First-principles data

Task: estimate the HISS result for vacant O site near the boundary between non-crystalline HfO₂ and non-crystalline In₃GaZn₂O₈ (6.6 Å into the amorphous In3GaZn2O8 from interface 2, at a site bonded to 1 Ga + 1 In + 1 Zn) (remark: one site in one model; a metastable level in HSE06; the glass itself may hold the carrier; the defect moves or rebonds away from this site; a nearby site is lower; a lower state of another sort isn't counted; not converged with the cell's size; a lower structure may be missing; the same calculation in HSE06 missed its lab check).
Answer: transition level above valence band of amorphous In3GaZn2O8 (+2/+1) 2.70 eV

Q: What does r²SCAN give for an O atom (bonded to 2 Ga and 1 Zn; 3.04 Å from the defect) at an O vacancy holding one H (charge -1; as H on metal; the missing O was bonded to 1 Ga and 2 Zn; nearest metals Zn at 1.6 Å, Zn at 1.7 Å, Zn at 2.1 Å, Zn at 2.2 Å and Zn at 3.3 Å) in amorphous In-Ga-Zn oxide (In:Ga:Zn = 1:1:4) (remark: not checked against measurements; a learned potential made the glass; it may ionize in a larger cell; metals trap two of the electrons, and in HSE06 such forms are almost never as stable as charge +1; includes a lasting rearrangement of the glass; without the cell's charged background, about 0.2 eV higher per unit of positive charge; with the core hole its sign may differ)?
A: The initial-state O 1s binding-energy shift (relative to its element's mean in the defect-free film) is 0.13 eV and the initial-state O 1s binding-energy shift (relative to the same atom without the defect) is -0.01 eV.

Q: What does r2SCAN+rVV10 give for an N atom (bonded to H and 2 C) of gaseous diethylamine (HNEt2) (isolated molecule)?
A: The bond length N-H is 1.02 Å and the bond length N-C is 1.45 Å.

Q: What does PBEsol on r2SCAN+rVV10 geometries give for perovskite-type LaAlO₃ ((111) film at 0% biaxial strain, space group C2/c, pseudocubic axes a ≤ b ≤ c) (remark: this method missed its lab check; its symmetry isn't settled)?
A: The optical permittivity along a is 4.78, the optical permittivity along b is 4.82 and the optical permittivity along c is 4.82.

Q: What does RPBE//rev-vdW-DF2 give for splitting of chemisorbed SiHI₃ into adsorbed SiHI₂ and an iodine adatom on Si-terminated NiSi₂(111) (remark: the saddle is mainly another motion than the bond's breaking)?
A: The energy of the transition state relative to the gas-phase reactant is 0.76 eV.

Task: estimate the optB88-vdW//rev-vdW-DF2 result for Al(CH3CH(CH2)CH3)Cp adsorbed on Al/Ni-terminated NiAl(110) (remark: the same calculation in rev-vdW-DF2 missed its lab check).
Answer: formation energy (against Al(s), CH4(g) and H2(g)) 6.78 eV

Task: estimate the HISS result for N-doped amorphous In-Zn-O (one N_O, In:Zn = 1:2) (at an O site originally bonded to Zn at 1.92 Å, Zn at 1.99 Å, Zn at 2.08 Å, In at 2.10 Å) (remark: a learned potential made the glass; not checked against measurements, and a related check on crystals missed; one site in one model).
Answer: transition level below conduction band (+1/-1) 0.77 eV and transition level above valence band (+1/-1) 2.18 eV

Task: estimate the RPBE//rev-vdW-DF2 result for the reaction Mo(N(CH3)2)2(NH)* → Mo(HN(CH3)2)(N(CH3)2)N* on Mo/N-terminated β-Mo2N(001).
Answer: activation barrier from the adsorbed reactant 0.92 eV

Task: estimate the transition-state theory on HSE06-D3(BJ)//r2SCAN+rVV10 result for the reaction [C5H7O2]* + Mo(MeCp)(CO)2(NO) → [C5H7O2]Mo(MeCp)(CO)(NO)* + CO (Mo(MeCp)(CO)2(NO) = dicarbonyl(methylcyclopentadienyl)(nitrosyl)molybdenum) at a full inhibitor layer of acetylacetone (enol) (bound by Hacac + NH2* → C5H7O2* + NH3; 3.4 per nm²), less one molecule per cell, on amorphous Si₃N₄ with 4.3×10¹⁴ cm⁻² NH₂ and 4.3×10¹⁴ cm⁻² NH (1.16 nm² cell, gas at 10 Pa) (remark: not checked against measurements; its edge-sharing tetrahedra may be unusually reactive; one patch of a glass that a learned potential made; the slab has a lower form; with estimated vibrations).
Answer: Arrhenius activation energy of desorption of the gaseous product (250 °C) 0.15 eV and log10 of the rate constant of desorption of the gaseous product in s⁻¹ (250 °C) 12.4

Task: estimate the r²SCAN result for Al-doped 4H-SiC (P6₃mc, 1.3×10²¹ cm⁻³, 2.78% of C sites substituted) (periodic array of neutral dopants, site beside 4 Si (quasi-cubic), at the undoped r2SCAN lattice, site symmetry 3m, no spin-orbit coupling) (remark: not checked against measurements; another form is close in energy, and other methods may prefer it).
Answer: shift on doping of the lowest level into which the conduction band edge splits (minority spin) 0.037 eV, spectral weight of the lowest level into which the conduction band edge splits (minority spin) 55 %, shift on doping of the second-lowest level into which the conduction band edge splits (minority spin) 0.178 eV and spectral weight of the second-lowest level into which the conduction band edge splits (minority spin) 39 %

Task: estimate the optB88-vdW//rev-vdW-DF2 result for the AlH(CH₃)₂ + TaBr₅ → AlH(CH₃)₂Br + TaBr₄ reaction with all species adsorbed on Al-terminated Al₃Ta(110) (remark: the same calculation in rev-vdW-DF2 missed its lab check; further bonds break past the saddle).
Answer: activation barrier from the separately adsorbed reactants 0.20 eV

Task: estimate the GGA-PBEsol result for the oxygen-containing 70° asymmetric GB with boundary planes (10 -6 -4 1) and (8 -6 -2 -9) in hcp ruthenium (lowest arrangement found, 7.94 solute atoms per nm²) (remark: not checked against measurements; the solute changed the boundary's structure).
Answer: segregation energy from its most stable site in bulk Ru (negative if bound) (mean per solute atom) -2.78 eV